| compound | symmetry | case | theory | result | experimental value |
|---|---|---|---|---|---|
| AlIn3N4 | P-43m | neutral Al_In defect, supercell size: 32 atoms | PBEsol | mean outward relaxation of the nearest neighbours around the defect -0.207 Å; max. displacement of host atoms 0.207 Å | - |
| Li3Ag3Cl5Br | P3m1 | - | HSE06 | theoretical max. energy gap near E_F 2.931 eV; theoretical gap between the highest occupied and lowest unoccupied levels 2.931 eV | - |
| NaPF6 (sodium hexafluorophosphate) | Fm-3m | (001) face, 3.9-Å-thick slab | PBEsol | avg. NN distance r_NN 1.706 Å; separation of the film's two opposite outermost atomic planes 3.203 Å; shortest interatomic contact 1.601 Å | - |
| GeSi5C5Sn | R3 | - | r2SCAN | theoretical max. energy gap near E_F 1.976 eV; theoretical gap between the highest occupied and lowest unoccupied levels 1.976 eV | - |
| Pb8C6SnGe | F-43m | - | MACE-MPA-0 (machine-learned potential) | ΔE_f 1.2 eV atom⁻¹ | - |
| ZrTi2 | P6/mmm | (10-10) surface, 4.0 Å film | PBEsol | theoretical energy gap 0.0 eV | - |
| α-SnO | P4/nmm | sheet, 3 layers | PBEsol+D3 | conduction band minimum below the vacuum level 3.8 eV | SnO (P4/nmm): electron affinity 3.8 eV (printed film about 4 nm thick, UPS) |
| CuPt-ordered InGaP2 | R3m | (11-20) face, 8.1-Å-thick slab | PBEsol | valence band maximum below the vacuum level 5.4 eV | - |
| Na2Be2O3 | P21/c | (001) face, 9.8-Å-thick slab | HSE06@PBE | theoretical direct band gap 4.656 eV | - |
| TaNbWS6 | Cm | 2D sheet, 1 ML | PBE+D3(BJ) | ΔE_f -1.0 eV atom⁻¹ | - |
| Ge2SiC | R3m | (11-20) face, 3.5-Å-thick slab | SevenNet-l3i5 (machine-learned potential) | surface energy σ 0.8 J m⁻² | - |
| Sn2Si5Ge7 | Imm2 | neutral Sn-on-Si antisite (site 1 of 3), 28-atom cell | PBEsol | mean outward relaxation of the nearest neighbours around the defect 0.174 Å; max. displacement of host atoms 0.198 Å | - |